{"compound": "B₂Eu₃Pt₇", "space_group": "R-3m", "method": "r2SCAN meta-GGA", "2p orbital population per B atom (occupied states)": 2.5, "B 2p-band center vs. EF (occupied states) [eV]": -5.36}
{"compound": "lead(II) hexacyanoferrate(II)", "space_group": "P-3", "method": "r2SCAN+rVV10", "C–N nearest-neighbor distance [Å]": 1.17, "Fe–C nearest-neighbor distance [Å]": 1.87, "Pb–N nearest-neighbor distance [Å]": 2.43}
{"compound": "F₇NpTl₃", "space_group": "Cm", "method": "r2SCAN meta-GGA", "net magnetization [μ_B/atom]": 0.00}
{"compound": "CGe₂Mo₂Sr", "space_group": "P4/mmm", "method": "r2SCAN meta-GGA", "average interband ε₂ between 800 and 2500 nm": 22}